Compound  Symmetry  System  Functional  Remark  Result  experiment
ordered Si0.5Ge0.3Sn0.2  No. 160  -  r2SCAN  without LO-TO splitting  highest Γ-point phonon frequency 482 cm-1  -
Cs2PbSe2O8  R-3m  -  PBEsol  -  average electron effective mass 0.64 m0  -
CaBiSbTiO6  No. 146  -  MACE-MPA-0 (machine-learned potential)  doubtful: the cell is unstable against strain in DFT  elastic stiffness constant C44 11.31 GPa; Poisson's ratio νH in the Hill approximation 0.341; longitudinal sound velocity vl (polycrystalline) 3.567 km/s; polycrystalline shear wave velocity 1.753 km/s; θD from elastic constants 236.6 K  -
Sc2InAlGaN5  No. 8  -  LDA  doubtful: it includes the strain energy of another functional's geometry  alloy formation enthalpy from the C2/m parent compounds Sc2InAl2N5 and Sc2InGa2N5 2.869 meV per atom  -
2H-WS2  P63/mmc  +6.75% shear strain between [0001] and [1-100]  rev-vdW-DF2  -  calculated Eg (direct) 1.806 eV  unstrained WS2 (P63/mmc): smallest direct gap = 2.0 eV (300 K, A exciton transition energy, exciton binding not added)
Ba2CaScSb2  No. 115  -  optB88-vdW  -  calculated band gap 0.00 eV  -
NbMo3S2Se6  P3m1  -  LDA (VWN)  -  DOS within ~0.4 eV of EF 0.223 states/eV per atom  -
La2Ni2O3N  Fmmm  -  r2SCAN+rVV10  -  E_form -2.08 eV atom⁻¹  -